First-principles data

| Crystal | Case | Method | Remark | Result |
|---|---|---|---|---|
| the reaction Si(CH3)3(OH)* → Si(CH3)3* + OH* on Ru(0001) | - | harmonic transition-state theory on RPBE//rev-vdW-DF2 | - | log10(k$_f$/s⁻¹) at 200 °C -3.5; log10(k$_f$/s⁻¹) at 300 °C -0.8; log10(k$_f$/s⁻¹) at 400 °C 1.1; log10 of the site-normalized backward rate constant in s⁻¹ at unit coverages, 300 °C 5.9; common logarithm of the reaction probability per molecule striking the surface from the gas at 300 °C -18.5 |
| reaction Mo(CH3NCH2)(N(CH3)2)3* → Mo(N(CH3)2)3* + CH3NCH2* on Mo(110) | - | harmonic transition-state theory on rev-vdW-DF2 | this method missed its lab check on barriers | log10(k$_f$/s⁻¹) at 200 °C 8.8; log10(k$_f$/s⁻¹) at 300 °C 9.7; log10(k$_f$/s⁻¹) at 400 °C 10.3; log10 of the site-normalized backward rate constant in s⁻¹ at unit coverages, 300 °C -1.0 |
| loss of one F atom from adsorbed IrF$_3$ to the Ir(111) surface, leaving IrF$_2$* and F* | - | harmonic transition-state theory on rev-vdW-DF2 | this method missed its lab check on barriers | log10(k$_f$/s⁻¹) at 200 °C 7.6; log10(k$_f$/s⁻¹) at 300 °C 8.6; log10(k$_f$/s⁻¹) at 400 °C 9.3; log10 of the site-normalized backward rate constant in s⁻¹ at unit coverages, 300 °C 9.4 |
| *AlBrCl2 → *AlCl2 + *Br on the Al/Sc-terminated Al3Sc(111) facet | - | harmonic transition-state theory on RPBE//rev-vdW-DF2 | - | log10(k$_f$/s⁻¹) at 200 °C 11.3; log10(k$_f$/s⁻¹) at 300 °C 11.6; log10(k$_f$/s⁻¹) at 400 °C 11.7; log10 of the site-normalized backward rate constant in s⁻¹ at unit coverages, 300 °C 9.5; common logarithm of the reaction probability per molecule striking the surface from the gas at 300 °C 0.0 |
| CH$_3$F* → CH$_3$* + F* on the Si-terminated NbSi$_2$(10$\bar{1}$2) surface | - | harmonic transition-state theory on optB88-vdW//rev-vdW-DF2 | the same calculation in rev-vdW-DF2 missed its lab check on barriers; a structure isn't fully relaxed | log10(k$_f$/s⁻¹) at 200 °C 6.2; log10(k$_f$/s⁻¹) at 300 °C 7.5; log10(k$_f$/s⁻¹) at 400 °C 8.4; log10 of the site-normalized backward rate constant in s⁻¹ at unit coverages, 300 °C -10.8; common logarithm of the reaction probability per molecule striking the surface from the gas at 300 °C -5.3 |
| reaction HI* → H* + I* on Al-terminated θ-CuAl2(001) precovered with 10.9 F per nm² | surface cell area 1.46 nm² | harmonic transition-state theory on rev-vdW-DF2 | this method missed its lab check on clean surfaces' barriers; the surface itself rearranges; the layer rearranges into a lower form than its reference; the layer has a lower arrangement that the search missed; counts from the reactant's rearranged layer; the top may be too high, as its layer is in a higher form than the reactant's; the search may have missed a lower arrangement of the layer; may include a further rebuilding of the surface; only an estimate, as no saddle converged | log10(k$_f$/s⁻¹) at 200 °C 12.7; log10(k$_f$/s⁻¹) at 300 °C 12.5; log10(k$_f$/s⁻¹) at 400 °C 12.4 |
| surface reaction Rh(CH$_2$CHCH$_2$)$_3$(ads) → Rh(CH$_2$CHCH$_2$)$_2$(ads) + CH$_2$CHCH$_2$(ads) on NH-covered Rh(111) (3.8 NH per nm²) | surface cell area 1.57 nm² | harmonic transition-state theory on rev-vdW-DF2 | this method missed its lab check on clean surfaces' barriers; only an estimate, as no saddle converged; may be too fast, as any rise to the separated fragments isn't counted | log10(k$_f$/s⁻¹) at 200 °C 8.3; log10(k$_f$/s⁻¹) at 300 °C 9.1; log10(k$_f$/s⁻¹) at 400 °C 9.7 |
| the reaction Al(CH2CHCH2)(N(CH3)2)2* → Al(CH2CHCH2)(N(CH3)2)* + N(CH3)2* on Al/Rh-terminated RhAl(110) | - | harmonic transition-state theory on r2SCAN+rVV10//rev-vdW-DF2 | the same calculation in rev-vdW-DF2 missed its lab check on barriers | log10(k$_f$/s⁻¹) at 200 °C 4.9; log10(k$_f$/s⁻¹) at 300 °C 6.5; log10(k$_f$/s⁻¹) at 400 °C 7.7; log10 of the site-normalized backward rate constant in s⁻¹ at unit coverages, 300 °C 6.6; common logarithm of the reaction probability per molecule striking the surface from the gas at 300 °C 0.0 |